Computed values

SG4 gives the (010) facet of hafnium nickel germanide (Hf2NiGe2) (C2/m) (3.9 Å thick film) (remark: doubtful: it includes the strain energy of another functional's geometry) a specific surface energy of 2.16 J/m2.
GAM predicts that the (11-20) facet of lutetium thallium sulfide (LuTlS2) (R-3m) (3.9 Å thick film) (remark: doubtful: it includes the strain energy of another functional's geometry) has a specific surface energy of 0.36 J/m2.
DFT-HSE06 predicts that the (11-20) facet of TaZr3C2N2 (R-3m) (8.0 Å thick film) (remark: doubtful: it includes the strain energy of another functional's geometry) has a specific surface energy of 3.20 J/m2.
DFT-PBEsol gives the (100) surface of ZrRh2 (Pnma) (8.3 Å film) a specific surface energy of 2.31 J/m2.
DFT-r2SCAN predicts that the (110) facet of Ag-Cu compound Ag3Cu2 (I4/mmm) (7.9 Å thick film) has a specific surface energy of 1.16 J/m2.
r2SCAN+SOC predicts that the (100) facet of Hf-Ti-Al compound HfTi2Al2 (P4/mbm) (7.4 Å thick film) (remark: doubtful: it includes the strain energy of another functional's geometry) has a specific surface energy of 2.13 J/m2.
DFT-r2SCAN gives the (010) facet of rubidium strontium tin selenide (Rb2SrSn2Se4) (C2/m) (8.4 Å thick film) a specific surface energy of 0.30 J/m2.
r2SCAN+SOC predicts that the (110) facet of Ta-Mo compound Ta4Mo5 (I4/mmm) (6.8 Å thick film) has a specific surface energy of 2.95 J/m2.
HSEsol predicts that the (100) surface of Zr3Ni (Cmcm) (8.0 Å film) (remark: doubtful: it includes the strain energy of another functional's geometry) has a specific surface energy of 1.97 J/m2.
DFT-HSE06 predicts that the (11-20) surface of Hf2AsP (P63/mmc) (7.4 Å film) (remark: doubtful: it includes the strain energy of another functional's geometry) has a specific surface energy of 1.80 J/m2.
DFT-HSE06 predicts that the (110) facet of Zr-Ni-Cu-Al compound ZrNiCuAl (F-43m) (8.6 Å thick film) (remark: doubtful: it includes the strain energy of another functional's geometry) has a specific surface energy of 1.91 J/m2.
DFT-PBEsol predicts that the (110) surface of Zr5Zn (P4/mmm) (8.9 Å film) has a specific surface energy of 1.65 J/m2.
WC predicts that the (100) facet of W-Pt compound WPt5 (Cmmm) (3.9 Å thick film) (remark: doubtful: it includes the strain energy of another functional's geometry) has a specific surface energy of 2.56 J/m2.
optB88-vdW gives the (10-10) facet of Ti-W-Al compound Ti3W3Al2 (R32) (8.2 Å thick film) (remark: doubtful: it includes the strain energy of another functional's geometry) a specific surface energy of 2.31 J/m2.
BEEF-vdW predicts that the (100) facet of Mg-Fe-Sn compound MgFe4Sn6 (I-42m) (9.8 Å thick film) (remark: doubtful: it includes the strain energy of another functional's geometry) has a specific surface energy of 0.83 J/m2.
r2SCAN+rVV10 gives the (100) surface of Ba3GeO (Pnma) (15.1 Å film) a specific surface energy of 0.58 J/m2.